Computed values

We ran HSE12 on the (010) surface of La3Ni4Si2 (C2/m) (4.0 Å film) (remark: doubtful: it includes the strain energy of another functional's geometry) and found that its surface energy is 1.2 J/m². We ran EAM (force field) on WPt8 (I4/mmm) and found that its volume is 15 Å³ per atom. When the (100) Ti5In2Sn surface (I4/mmm) (t_film = 6.2 Å) is calculated with HISS (remark: doubtful: it includes the strain energy of another functional's geometry), the surface energy is 1.7 J/m². When the (100) Ti2Si surface (I4/mcm) (t_film = 6.1 Å) is calculated with r2SCAN, the work function is 2.9 eV. When a lead dopant on an indium site (PbIn) in Mg2AgInTe4 (I-42m) (1/5 substitution) is calculated with HSE06 (remark: doubtful: it includes the strain energy of another functional's geometry), the substitution energy is 1.3 eV. When a sulfur dopant on an oxygen site (SO) in SrCu2O4 (I41/a) (1/16 substitution) is calculated with r2SCAN+rVV10, the substitution energy is 2.2 eV. When a nickel dopant on a platinum site (NiPt) in Mg5YPt (Cmcm) (1/6 substitution) is calculated with PBEsol, the density of states within about 0.4 eV of the Fermi level is 0.491 states/eV per atom. We ran BEEF-vdW on IrRh2Ni5 (I4/mmm) and found that its computed band gap is 0.0 eV. When the (100) AgHg2BSe4 surface (I-4) (t_film = 14.4 Å) is calculated with HSE12 (remark: doubtful: it includes the strain energy of another functional's geometry), the surface energy is 0.4 J/m². When the (110) W5As4 surface (I4/m) (t_film = 13.6 Å) is calculated with r2SCAN, the work function is 4.1 eV. When Pd8As2P (C2/m) is calculated with PBEsol, the energy of formation is -0.4 eV per atom. We ran r2SCAN+rVV10 on WRh3 (P63/mmc) and found that its density of states within about 0.4 eV of the Fermi level is 0.664 states/eV per atom.